Calculated properties

[r²SCAN] monoclinic titanium tantalum carbide (Ti2Ta2C3) (space group C2/m), (001)-oriented surface, terminated by Ti over C: surface energy = 2.39 J/m2